Computed values

compound, space group, case, theory, result, expt.
SrMg7Hg8Zn16Se32, P-42m, -, HSEsol, calculated band gap with spin-orbit coupling 1.73 eV; density 5.63 g/cm³; energy above competing phases 42 meV/atom, -
Ti₂WO₆, "P2₁/c, #14", -, r2SCAN+U, density 6.38 g/cm³; energy above competing phases 11 meV/atom, -
Hf3AuC2, P63/mmc, -, r2SCAN, shear modulus 84 GPa; Young's modulus 218 GPa, -
ScRhTe, F-43m, (110) surface, r2SCAN, ionization potential 3.59 eV, -
NiAl2O4, Imma, -, HSE06, calculated band gap 5.08 eV, "NiAl2O4 (spinel, Fd-3m): optical gap = 3.34 eV (ceramic, 298 K, UV-Vis absorption)"
arsenopyrite-type RuSbTe, "P2₁/c, #14", -, r2SCAN, calculated band gap 0.94 eV, band gap = 0.5 eV
Sc₂SbTe, "P6₃/mmc, #194", (101̄1)-oriented surface, r2SCAN+rVV10, surface energy 0.99 J/m², -
Ti₃C₂Sb, "P6₃/mmc, #194", -, r2SCAN, bulk modulus 169 GPa, -
TiIrGe, "Ima2, #46", -, r2SCAN, formation energy -0.77 eV per atom, -
K3In2Te4, Pnnm, -, r2SCANh, volume 39.1 Å³ per atom, -
Cu₃AsTe₄, "I4̄2m, #121", -, HSE06+D3, calculated band gap 0.00 eV, -
HoNiSi, Pnma, -, r2SCAN, formation energy -0.86 eV per atom, -